Simulation summary

formula & symmetry & method & bulk modulus B$_{0}$ [GPa] \\
\hline
Cd4ZnSTe4 & Imm2 & DFT (PBEsol) & 47 \\
Fe9 S1 Se7 & F-43m, No. 216 & SevenNet-l3i5 (machine-learned potential) & 67 \\
Al6 As2 N1 P3 & Pm, No. 6 & PET-MAD-S 1.6 (machine-learned potential) & 85 \\
Au6 Cu3 Ga2 & P-1, No. 2 & MACE-MPA-0 (machine-learned potential) & 113 \\
face-centered cubic actinium & - & MACE-MPA-0 (machine-learned potential) & 32 \\
Sn2 Sr1 Zn1 & P2$_{1}$/m, No. 11 & WC & 47 \\
As1 Au1 H1 La1 & P3m1, No. 156 & PET-OMat-S+D3(BJ) (machine-learned potential) & 86 \\
ordered CoGe$_{0.2}$Si$_{0.8}$ & P4/m, No. 83 & DFT (PBEsol) & 199 \\